Calculated properties

crystal & symmetry & method & volume per atom [A^3/atom] \\
\hline
NbReS2Se2 & #160 & PBE+D3(BJ) & 18.6 \\